Simulation summary

Crystal & Symmetry & System & Functional & Result \\
\hline
Ta3Nb4Co6 & R-3m & +1.5% biaxial strain in the (0001) plane & DFT (r2SCAN) & strain normal to the (0001) plane -1.174 % \\
HfMgTi2Bi2 & I4mm & - & SevenNet-0 (machine-learned potential) & shear modulus (Hill average) 14.11 GPa; Young's modulus (Hill average) 39.38 GPa; elastic constant C11 73.53 GPa; elastic constant C12 47.67 GPa; elastic constant C13 57.75 GPa; elastic constant C33 114.5 GPa \\
BaPRb & F$\bar{4}$3m & - & DFT (LDA) & formation energy -0.67 eV/atom \\
Co$_{2}$Fe$_{2}$Ni & R3m & (0001) biaxial strain, ε = -1.2% & SevenNet-l3i5 (machine-learned potential) & energy relative to the unstrained cell 4.854 meV/atom; mean in-plane stress, positive in tension -5.923 GPa \\